First-principles data

Formula, Symmetry, System, Theory, Remark, Result
Sc2InHf2N5, C2/m, -, DFT-LDA, -, "near-Fermi-level density of states (DOS, window half-width ≈ 0.4 eV) 0.231 states/eV per atom"
Mn3SnN, Pm-3m, "C_{N}, 1 in 7", r2SCAN meta-GGA, doubtful, substitution energy E_sub 0.59 eV